{"formula": "formation of solid molybdenum from MoO2F2(g) and 3/2 HCHO(g) with evolution of 3/2 CO2(g), 1/2 H2O(g) and 2 HF(g)", "xc": "r²SCAN+rVV10//rev-vdW-DF2", "remark": "this method missed its lab check, putting depositions too far uphill", "electronic contribution to the reaction energy [eV]": -0.19, "Gibbs free energy of reaction at 200 °C and 1 bar partial pressure of each gas [eV]": -0.89, "Gibbs free energy of reaction at 300 °C and 1 bar partial pressure of each gas [eV]": -1.05, "Gibbs free energy of reaction at 400 °C and 1 bar partial pressure of each gas [eV]": -1.21}
{"formula": "reaction Ru(PF3)5(g) + 15 chd(g) → Ru(s) + 15 C6H6(g) + 5 PH3(g) + 15 HF(g)", "case": "chd: 1,3-cyclohexadiene", "xc": "optB88-vdW//rev-vdW-DF2", "remark": "this method missed its lab check, putting depositions too far uphill", "electronic contribution to the reaction energy [eV]": 6.64, "Gibbs free energy of reaction at 200 °C and 1 bar partial pressure of each gas [eV]": -7.83, "Gibbs free energy of reaction at 300 °C and 1 bar partial pressure of each gas [eV]": -10.43, "Gibbs free energy of reaction at 400 °C and 1 bar partial pressure of each gas [eV]": -13.05}
{"formula": "reaction RhCp(CO)2(g) + 19/4 H2O2(g) → Rh(s) + 3/4 CpH(g) + 13/4 CO2(g) + 5 H2O(g)", "xc": "optB88-vdW//rev-vdW-DF2", "remark": "this method missed its lab check, putting depositions too far uphill", "electronic contribution to the reaction energy [eV]": -15.54, "Gibbs free energy of reaction at 200 °C and 1 bar partial pressure of each gas [eV]": -17.52, "Gibbs free energy of reaction at 300 °C and 1 bar partial pressure of each gas [eV]": -17.92, "Gibbs free energy of reaction at 400 °C and 1 bar partial pressure of each gas [eV]": -18.30}